When the (010) MnP-type palladium monosilicide surface (6.9 Å film) is calculated with PBEsol, the density of states N(E) averaged over approximately E$_F$ ± 0.2 eV is 0.356 states/eV per atom.
We ran PBEsol on the (11$\bar{2}$0) MgGePAs surface (R3m) (6.0 Å film) and found that its density of states N(E) averaged over approximately E$_F$ ± 0.2 eV is 0.538 states/eV per atom.
We ran PBE+D3(BJ) on Te (tellurium) (Pm$\bar{3}$m) and found that its density of states N(E) averaged over approximately E$_F$ ± 0.2 eV is 0.531 states/eV per atom and its avg. Fermi velocity v$_F$ is 16.04 10⁵ m/s.
We ran PBEsol on a slab model of the (0001) surface of Ti (titanium) (about 12 Å thick, with Nb for the outermost Ti) and found that its density of states N(E) averaged over approximately E$_F$ ± 0.2 eV is 1.033 states/eV per atom.
We ran LDA on the (11$\bar{2}$0) Co$_3$Ge$_2$ surface (P$\bar{6}$m2) (3.9 Å film) and found that its density of states N(E) averaged over approximately E$_F$ ± 0.2 eV is 1.322 states/eV per atom, its DOS spin polarization near E$_F$ is -55.25 % and its largest local magnetic moment (spin contribution) is 1.373 μB.
When η-AuSn4 (Ccce) is calculated with revPBE, the density of states N(E) averaged over approximately E$_F$ ± 0.2 eV is 0.471 states/eV per atom.
We ran LDA on ZrTe$_2$ (zirconium ditelluride) (P$\bar{3}$m1) and found that its density of states N(E) averaged over approximately E$_F$ ± 0.2 eV is 0.343 states/eV per atom and its avg. Fermi velocity v$_F$ is 5.332 10⁵ m/s.
We ran PBE+D3(BJ) on HfTaS2Te2 (P2/m) and found that its density of states N(E) averaged over approximately E$_F$ ± 0.2 eV is 0.479 states/eV per atom.
We ran r²SCAN+SOC on the (101) Th$_3$Si$_2$ surface (P4/mbm) (3.6 Å film) and found that its density of states N(E) averaged over approximately E$_F$ ± 0.2 eV is 1.207 states/eV per atom.
When the (010) surface of Nb2CN (C2/m) (6.3 Å film) is calculated with PBE, the density of states N(E) averaged over approximately E$_F$ ± 0.2 eV is 0.610 states/eV per atom.
We ran LDA on the (0001) surface of La3Sc (P63/mmc) (11.3 Å film) and found that its density of states N(E) averaged over approximately E$_F$ ± 0.2 eV is 1.762 states/eV per atom.
When CoNiGeSi (Pmc21) is calculated with PBE, the density of states N(E) averaged over approximately E$_F$ ± 0.2 eV is 0.367 states/eV per atom.